## AlOs in Pm-3m, one He atom captured by the Al monovacancy
PBEsol on rescaled r2SCAN geometries results
remark: not checked against measurements; the lone vacancy reconstructs, with one Os atom moved from its own site to a site of Al
log10 of the vacancy-to-host-atom ratio at which half of the helium is trapped at 100 °C: -43.7
log10 of the vacancy-to-host-atom ratio at which half of the helium is trapped at 400 °C: -24.2
log10 of the vacancy-to-host-atom ratio at which half of the helium is trapped at 800 °C: -15.1

## NiAl in Pm-3m, He trapped at a vacancy of Al
RPBE on rescaled r2SCAN geometries results
remark: not checked against measurements; the lone vacancy reconstructs, with one Ni atom moved from its own site to a site of Al
log10 of the vacancy-to-host-atom ratio at which half of the helium is trapped at 100 °C: -38.1
log10 of the vacancy-to-host-atom ratio at which half of the helium is trapped at 400 °C: -20.8
log10 of the vacancy-to-host-atom ratio at which half of the helium is trapped at 800 °C: -12.7